Computed values

Calculations on a (210) slab of ZrRuP (zirconium ruthenium phosphide) (space group Pnma) with learned potential, on a structure that it relaxed and DFT didn't yield a MLIP adsorption energy E_ads of H at the MLIP-relaxed geometry of -0.87 eV, a MLIP adsorption energy E_ads of N at the MLIP-relaxed geometry of -0.58 eV and a MLIP adsorption energy difference (H minus N) at MLIP-optimized geometries of -0.29 eV.